Computed values

When N on O's site in amorphous In-Ga-Zn oxide (In:Ga:Zn = 3:1:1) (at an O site originally bonded to Ga at 1.86 Å, Zn at 2.06 Å, In at 2.34 Å, In at 2.48 Å, Fermi level at the conduction band minimum, against ½N2 and ½O2) is calculated with DD-PBE0 (remark: a learned potential made the glass; not checked against measurements, and a related check on crystals missed; one site in one model), the E_f (q = +1) is 5.04 eV and the E_f (q = -1) is 3.76 eV.
We ran rev-vdW-DF2 on RuCl(CO)2 adsorbed on Ru(0001) (remark: this method missed its lab check) and found that its ΔE_form, energy zero set by solid Ru and CH₄, H₂O, HCl and H₂ gases is 1.56 eV.
When the Cl dopant at the O site of amorphous In-Zn-O with cation ratio In:Zn = 1:2 (at an O site originally bonded to Zn at 2.02 Å, In at 2.09 Å, In at 2.13 Å, Zn at 2.22 Å, Fermi level at the conduction band minimum, against ½Cl2 and ½O2) is calculated with HISS (remark: a learned potential made the glass; not checked against measurements; one site in one model; may include the glass's own relaxation; the ion has left its site, so it's more like an interstitial near a neutral vacancy), the E_f (q = -1) is 1.76 eV.
When the MoBr₂ adsorbate on a tetragonal MoSi₂(112) slab with Si termination and a pre-existing O adlayer of 12.1 atoms nm⁻² (surface cell area 1.24 nm²) is calculated with r²SCAN+rVV10//rev-vdW-DF2 (remark: the same calculation in rev-vdW-DF2 missed its lab check on clean surfaces; the surface itself rearranges; a bond is so stretched that an adsorbate may be little more than its pieces; the layer has a lower arrangement that the search missed; may include a further rebuilding of the surface), the formation energy relative to Mo(s), HBr(g) and H₂(g) is -1.49 eV and the change in adsorption energy relative to the clean surface (positive = weaker binding) is 1.95 eV.
We ran HISS on F at an interstitial site in amorphous In-Zn oxide (In:Zn = 1:3 at. ratio) (at a site where it rests at charge -1 as a fluoride ion, with F bonded to In at 2.27 Å, Zn at 2.31 Å, Zn at 2.34 Å, In at 2.39 Å, Fermi level at the conduction band minimum, against ½F2) (remark: a learned potential made the glass; not checked against measurements; one site in one model) and found that its E_f (q = -1) is -3.09 eV.
When Ir(CH2CHCCH2) adsorbed on Ir(111) is calculated with optB88-vdW//rev-vdW-DF2 (remark: the same calculation in rev-vdW-DF2 missed its lab check), the formation energy relative to Ir(s), CH₄(g) and H₂(g) is 4.39 eV.
We ran r²SCAN+rVV10//rev-vdW-DF2 on atomic B adsorbed on Si-terminated MnP-type RhSi(011) (axes b < a < c) (remark: the same calculation in rev-vdW-DF2 missed its lab check) and found that its formation energy relative to BH₃(g) and H₂(g) is 0.10 eV.
We ran RPBE//rev-vdW-DF2 on surface-bound Mo(c-C(CHCH₃)CHCHCHCHCH) on Mo (321) (remark: the same calculation in rev-vdW-DF2 missed its lab check) and found that its formation energy relative to Mo(s), CH₄(g) and H₂(g) is 7.98 eV.
We ran RPBE//rev-vdW-DF2 on surface-bound SiOCH₃ on silicon-terminated NbSi₂(101̄2) (remark: the same calculation in rev-vdW-DF2 missed its lab check) and found that its energy of formation from CH₄(g), H₂O(g), SiH₄(g) and H₂(g) is 0.20 eV.
When interstitial oxygen near the interface of SiO₂ on Si₃N₄ (1.9 Å into the amorphous SiO2 from interface 1, bonded to 2 Si at charge +2, bonded to 2 Si at charge -2, Fermi level at the VBM of amorphous Si3N4, against O2 molecules) is calculated with HISS (remark: one site in one model; not checked against measurements), the E_f (q = -1) is 2.92 eV.
When N_O in amorphous In-Ga-Zn-O (In:Ga:Zn = 1:2:1) (O site, d(Ga–O) = 1.82, 1.85, 2.09 Å in the defect-free cell, EF = E_CBM, chemical potentials from ½N₂ and ½O₂) is calculated with DFT-r2SCAN (remark: a learned potential made the glass; not checked against measurements, and a related check on crystals missed; one site in one model), the E_f (q = -1) is 3.65 eV.
We ran DFT-r2SCAN on F on O's site in amorphous InGaZnO4 (at an O site originally bonded to Ga at 1.89 Å, Zn at 2.07 Å, In at 2.13 Å, Zn at 2.15 Å, Fermi level at the conduction band minimum, against ½F2 and ½O2) (remark: a learned potential made the glass; not checked against measurements; one site in one model; in a larger cell the conduction band may take its electrons; includes a lasting rearrangement of the glass) and found that its E_f (q = -1) is 0.42 eV.
We ran optB88-vdW//rev-vdW-DF2 on SiHN(CH₃)₂ adsorbed at the (011) face of PtSi with Si termination (axis convention b < a < c) (remark: the same calculation in rev-vdW-DF2 missed its lab check) and found that its energy of formation from CH₄(g), NH₃(g), SiH₄(g) and H₂(g) is 0.16 eV.
When interstitial O in amorphous In-Ga-Zn oxide (In:Ga:Zn = 10:1:1) (at a site where it rests at charge 0 as a peroxide ion, with O bonded to In at 2.18 Å, In at 2.26 Å, and O bonded to In at 2.16 Å, In at 2.22 Å, Fermi level at the conduction band minimum, against ½O2) is calculated with DFT-HSE06 (remark: a learned potential made the glass; not checked against measurements, and a related check on crystals missed; a single hole may be bound too weakly; one site in one model), the E_f (q = -1) is 0.93 eV.
We ran RPBE//rev-vdW-DF2 on CNH₂ adsorbed on the W(110) surface (remark: the same calculation in rev-vdW-DF2 missed its lab check) and found that its formation energy E_f with respect to gaseous CH₄, NH₃ and H₂ is 0.95 eV.
We ran DFT-HSE06 on fluorine interstitial (F_i) in a-In-Ga-Zn-O with In:Ga:Zn = 3:1:2 (site of a twofold-coordinated fluoride anion at charge -1, F–Zn distances of 2.01 and 2.17 Å, Fermi energy at the conduction band edge, with respect to ½F₂) (remark: a learned potential made the glass; not checked against measurements; one site in one model) and found that its E_f (q = -1) is -2.86 eV.
When surface-bound Ti(C₂H₅)Cl₃ on aluminum-terminated Al₃Ti(110) is calculated with r²SCAN+rVV10//rev-vdW-DF2 (remark: the same calculation in rev-vdW-DF2 missed its lab check), the formation energy relative to Ti(s), CH₄(g), HCl(g) and H₂(g) is -4.68 eV.
We ran DD-PBE0 on the F dopant at the O site of amorphous Ga-Zn-O with cation ratio Ga:Zn = 1:5 (O site whose first shell was Zn at 1.89, 1.94, 1.96 and 2.19 Å, electron chemical potential at the CBM, atomic chemical potentials set by ½F₂ and ½O₂) (remark: a learned potential made the glass; not checked against measurements; one site in one model) and found that its E_f (q = +1) is -0.34 eV.
We ran rev-vdW-DF2 on Ti(cyclo[CCHCHCHCH])(CH3)2Cp adsorbed on Si-terminated C54-TiSi2(111) (remark: this method missed its lab check) and found that its formation energy relative to Ti(s), CH₄(g) and H₂(g) is 10.78 eV.
We ran r²SCAN+rVV10//rev-vdW-DF2 on cyclo[CH2CH2CH2CH2CH] adsorbed on Si-terminated TaSi2(10-12) (remark: the same calculation in rev-vdW-DF2 missed its lab check) and found that its formation energy relative to CH₄(g) and H₂(g) is 3.55 eV.
When an O vacancy near the interface of amorphous Al2O3 on amorphous InGaZnO4 (5.1 Å into the amorphous Al2O3 from interface 2, at a site bonded to 3 Al, Fermi level at the VBM of amorphous InGaZnO4, against O2 molecules) is calculated with HISS (remark: one site in one model; not checked against measurements), the E_f (q = +1) is 2.69 eV and the E_f (q = 0) is 6.48 eV.
We ran rev-vdW-DF2 on SiI₂OC(CH₃)(CHC(CH₃)(O))* on Si-terminated CoSi₂(111) (remark: this method missed its lab check) and found that its formation energy relative to CH₄(g), H₂O(g), SiH₄(g), HI(g) and H₂(g) is 1.27 eV.
We ran r²SCAN+rVV10//rev-vdW-DF2 on CH2 adsorbed on Si-terminated NiSi2(111) (remark: the same calculation in rev-vdW-DF2 missed its lab check) and found that its formation energy relative to CH₄(g) and H₂(g) is 1.13 eV.
When F_O in amorphous In-Ga-Zn-O (In:Ga:Zn = 1:4:1) (on a threefold O site with Ga (1.82, 1.83 Å) and Zn (2.02 Å) neighbors in the defect-free host, Fermi energy at the conduction band edge, with respect to ½F₂ and ½O₂) is calculated with HSE06 (relaxed in HSE06) (remark: a learned potential made the glass; not checked against measurements; one site in one model; the ion has left its site, so it's more like an interstitial near a neutral vacancy), the E_f (q = -1) is 0.53 eV.
We ran r²SCAN+rVV10//rev-vdW-DF2 on atomic H adsorbed on Ni/Si-terminated NiSi(010) (axes b < a < c) (remark: the same calculation in rev-vdW-DF2 missed its lab check) and found that its formation energy referenced to gas-phase H₂ is -0.61 eV.
We ran RPBE//rev-vdW-DF2 on Ni(cyclo[CCHCHCHCH])Cp adsorbed on Ni(111) (remark: the same calculation in rev-vdW-DF2 missed its lab check) and found that its formation energy relative to Ni(s), CH₄(g) and H₂(g) is 13.18 eV.
We ran r²SCAN+rVV10//rev-vdW-DF2 on atomic B adsorbed on Al-terminated θ-CuAl2(001) (remark: the same calculation in rev-vdW-DF2 missed its lab check) and found that its formation energy relative to BH₃(g) and H₂(g) is -0.26 eV.
When interstitial H near the interface of amorphous Al2O3 on amorphous InGaZn4O7 (1.7 Å into the amorphous InGaZn4O7 from interface 2, bonded to 1 O at charge +1, bonded to 2 Zn at charge -1, Fermi level at the VBM of amorphous InGaZn4O7, against H2 molecules) is calculated with DFT-r2SCAN (remark: one site in one model; not checked against measurements), the E_f (q = 0) is 2.22 eV and the E_f (q = -1) is 2.94 eV.
When atomic Si adsorbed on Si-terminated IrSi(011) (axes b < a < c) is calculated with optB88-vdW//rev-vdW-DF2 (remark: the same calculation in rev-vdW-DF2 missed its lab check), the formation energy relative to SiH₄(g) and H₂(g) is -0.59 eV.
When an N vacancy near the interface of Si₃N₄ on the polar faces of Al₀.₂₅Ga₀.₇₅N (4.0 Å into amorphous Si₃N₄ from interface 2 (N face, (0001̄), of Al₀.₂₅Ga₀.₇₅N), site bonded to 3 Si, EF at the Al₀.₂₅Ga₀.₇₅N VBM, relative to N₂ molecules) is calculated with DFT-r2SCAN (remark: one site in one model; the defect moves or rebonds away from this site; not checked against measurements), the E_f (q = -1) is 5.10 eV.
When one extra H2O molecule (intact or dissociated into two OH groups) in amorphous In-Ga-Zn-O (In:Ga:Zn = 5:1:6) (at a site beside a void where it rests at charge 0 as two hydroxyls, with O bonded to In at 2.18 Å, In at 2.29 Å, In at 2.34 Å, and O bonded to Zn at 1.98 Å, In at 2.18 Å, Fermi level at the conduction band minimum, against water vapour) is calculated with DD-PBE0 (remark: a learned potential made the glass; not checked against measurements, and a related check on crystals missed; without dispersion; one site in one model; includes a lasting rearrangement of the glass), the E_f (q = 0) is -0.67 eV.
We ran DD-PBE0 on holes self-trapped as a peroxide in the +2 charge state in amorphous indium zinc oxide (In:Zn atomic ratio 1:1) (within a few Å of a VBM O site (initial bond lengths: O–Zn 1.90 and 1.92 Å, O–In 2.13 Å), EF = E_CBM, vs. pristine film) (remark: a learned potential made the glass; not checked against measurements, and a related check on crystals missed; one site in one model; includes a lasting rearrangement of the glass) and found that its E_f (q = +2) is 3.05 eV.